Computed values

Compound & Space group & System & Method & Remark & Result \\
\hline
LaNiBN & P4/nmm & $\mathrm{S_{N}}$ defect, 12.5% S-doped & GGA-PBEsol & - & density of states within about 0.4 eV of the Fermi level 0.422 states/eV per atom \\
intermetallic TiTaAl$_6$ & P4/mmm & - & GGA-PBE & - & density of states within about 0.4 eV of the Fermi level 0.310 states/eV per atom \\
Zr2Fe & I4/mcm & neutral Fe interstitial, 24-atom cell & LAK & - & density of states within about 0.4 eV of the Fermi level 0.817 states/eV per atom \\
intermetallic TiNbRu$_4$Al$_2$ & P4/mmm & neutral $\mathrm{V_{Al}}$ defect (site 1 of 2), 32-atom host supercell & GGA-PBEsol & - & density of states within about 0.4 eV of the Fermi level 0.735 states/eV per atom \\
HfZrC & Pmn21 & - & r²SCAN & - & density of states within about 0.4 eV of the Fermi level 0.572 states/eV per atom \\
ScNbB$_2$ (scandium niobium boride) & Pmn2$_1$ & neutral $\mathrm{V_{Nb}}$ defect, 32-atom host supercell & r²SCAN & - & density of states within about 0.4 eV of the Fermi level 0.518 states/eV per atom \\
intermetallic Li$_3$Au & Fm$\bar{3}$m & $\mathrm{Mg_{Li}}$ defect (next to 8 Li), on 1 of 24 sublattice sites & LDA & - & density of states within about 0.4 eV of the Fermi level 0.346 states/eV per atom \\
La2AgCuSb4 & P-4m2 & neutral Ag-on-Sb antisite (site 2 of 3), 32-atom cell & GGA-PBE & - & density of states within about 0.4 eV of the Fermi level 0.271 states/eV per atom \\
Ta3WMo2 & Amm2 & neutral Ta-on-Mo antisite (8-fold site), 24-atom cell & GGA-PBEsol & - & density of states within about 0.4 eV of the Fermi level 0.715 states/eV per atom \\
Ni$_2$P (dinickel phosphide) & P31m & neutral $\mathrm{V_{Ni}}$ defect (4-fold site), 27-atom host supercell & GGA-PBE & - & density of states within about 0.4 eV of the Fermi level 0.572 states/eV per atom \\
TaNb$_2$C$_3$ (tantalum niobium carbide) & Immm & $\mathrm{Pb_{Ta}}$ defect, +2% biaxial strain in the (001) plane (cubic {110}), 1 in 5 substituted & r²SCAN & - & density of states within about 0.4 eV of the Fermi level 0.298 states/eV per atom \\
InGa2SbAs2 & P3m1 & neutral Sb vacancy, 24-atom cell & GGA-PBEsol & - & density of states within about 0.4 eV of the Fermi level 0.118 states/eV per atom \\
intermetallic La$_3$Ag$_4$Sn$_4$ & C2/m & $\mathrm{Ba_{La}}$ defect (6-fold site), on 1 of 9 sublattice sites & GGA-PBEsol & - & density of states within about 0.4 eV of the Fermi level 0.332 states/eV per atom \\
HfZrTiSe$_6$ (hafnium zirconium titanium selenide) & P3m1 & neutral $\mathrm{V_{Se}}$ defect (site 6 of 6), 36-atom host supercell & PBE+D3(BJ) & doubtful: the average over energy may be far from the value at the Fermi level itself, and can even change the other way & density of states within about 0.4 eV of the Fermi level 0.326 states/eV per atom \\
white tin (elemental tin) & - & (100)-oriented surface, slab thickness = 14.8 Å & GGA-PBE & - & density of states within about 0.4 eV of the Fermi level 0.606 states/eV per atom \\
Hf3TiN4 & Pmmm & Zr substituting for Hf (site 1 of 2), 1 in 12 & optB88-vdW & - & density of states within about 0.4 eV of the Fermi level 0.341 states/eV per atom \\
FePd (iron palladium) & P6$_3$/mmc & neutral $\mathrm{V_{Pd}}$ defect, 36-atom host supercell & GGA-PBEsol & - & density of states within about 0.4 eV of the Fermi level 0.995 states/eV per atom; spin polarisation near the Fermi level -62.66 %; net spin moment of the cell 56.95 μB; largest spin moment on one atom 2.882 μB \\
TaV$_2$N$_3$ (tantalum vanadium nitride) & P$\bar{6}$m2 & - & WC & - & density of states within about 0.4 eV of the Fermi level 0.171 states/eV per atom \\
orthorhombic platinum monogermanide & - & - & WC & - & density of states within about 0.4 eV of the Fermi level 0.289 states/eV per atom \\
TaWS$_2$Se$_2$ & P$\bar{6}$m2 & $\mathrm{As_{S}}$ defect, 12.5% As-doped & vdW-DF-cx & - & density of states within about 0.4 eV of the Fermi level 0.403 states/eV per atom \\
ZrNbO$_4$ (zirconium niobium oxide) & P$\bar{4}$m2 & - & GGA-PBE & doubtful & density of states within about 0.4 eV of the Fermi level 0.513 states/eV per atom \\
ordered Sn$_{0.5}$Ge$_{0.5}$ & P3m1 & $\mathrm{Sb_{Sn}}$ defect (site 2 of 3), on 1 of 12 sublattice sites & optB88-vdW & - & density of states within about 0.4 eV of the Fermi level 0.171 states/eV per atom \\
1T-titanium disulphide & - & neutral $\mathrm{V_{Ti}}$ defect, biaxially strained by +1.5% in the (0001) plane, cell of 27 atoms & PBE+D3(BJ) & - & density of states within about 0.4 eV of the Fermi level 0.399 states/eV per atom \\
SrPtAs (strontium platinum arsenide) & P6$_3$/mmc & (11$\bar{2}$0)-oriented surface, slab thickness = 6.3 Å & RPBE & doubtful & density of states within about 0.4 eV of the Fermi level 0.854 states/eV per atom \\